Simulation summary

Heusler InNi₂Mg (Fm-3m, no. 225); LAK; V/N: 14.9 A^3/atom
CsN3 (R-3m); HSEsol; V/N: 26.8 A^3/atom
Cr3Bi2 (R-3m); PBEsol; V/N: 17.9 A^3/atom
vanadium tungsten aluminum carbide V₃WAl₂C₂ (P3m1, no. 156); PET-OMat-S (machine-learned potential); V/N: 12.4 A^3/atom
Ni₂Co₃Pd intermetallic (P-6m2, no. 187); HISS (remark: doubtful: the run may have ended in a false, metastable or unconverged electronic or spin state); V/N: 13.4 A^3/atom
titanium tungsten vanadium carbide TiWVC₃ (P3m1, no. 156); PBEsol; V/N: 9.6 A^3/atom
osmium ruthenium phosphide OsRuP₄ (P2/m, no. 10); LDA; V/N: 14.2 A^3/atom
ordered Zr₀.₅Ti₀.₅Si (Amm2, no. 38); rev-vdW-DF2; V/N: 16.3 A^3/atom
ordered Rb₀.₈K₀.₂H (R-3m, no. 166), biaxially strained by -3% in the (0001) plane; LDA; V/N: 22.7 A^3/atom
Ti₃VRh₂Pt₂ intermetallic (Fmmm, no. 69); MACE-MPA-0 (machine-learned potential) (remark: not the ground state); V/N: 15.0 A^3/atom
scandium cobalt iron germanide ScCoFeGe₂ (I-4m2, no. 119), biaxially strained by -0.75% in the (001) plane; rMS-RPBEl; V/N: 14.6 A^3/atom
AlZnBO₄ (I-4, no. 82); PET-MAD-S 1.6 (machine-learned potential); V/N: 10.1 A^3/atom
Al₄Ga₃InSr₂Ba₂ (I4mm, no. 107); HSE06; V/N: 27.6 A^3/atom
scandium silver selenide ScAgSe₂ (P-42₁m, no. 113); LDA; V/N: 20.3 A^3/atom
Sn4GeSe5 (R-3m); LDA; V/N: 24.8 A^3/atom
CrRh₄CuGa₂ intermetallic (P4/mmm, no. 123), under 7.5 GPa pressure; r2SCAN; V/N: 12.8 A^3/atom
lanthanum silver antimonide LaAgSb₂ (P4/nmm, no. 129); r2SCAN; V/N: 26.9 A^3/atom
Sr₂Ge₄Sb₃As (Cm, no. 8); MACE-MPA-0 (machine-learned potential); V/N: 28.2 A^3/atom
In₄PAsSb₂ (P-4m2, no. 115); HSE06; V/N: 30.8 A^3/atom
CdBe₃SeTe₃ (R3m, no. 160); TM; V/N: 23.4 A^3/atom
D022 niobium trialuminide (I4/mmm, no. 139), uniaxial [100] strain of -1%; HSE06; V/N: 15.6 A^3/atom
ScPt₂Ga intermetallic (I4/mmm, no. 139); HSE12s; V/N: 15.7 A^3/atom
gallium aluminum arsenide GaAl₂As₃ (I-4m2, no. 119), under 3 GPa pressure; PET-MAD-S 1.6+D3(BJ) (machine-learned potential); V/N: 21.7 A^3/atom
ordered Hf₀.₅Zr₁.₅Pt (P4mm, no. 99); PBEsol; V/N: 19.2 A^3/atom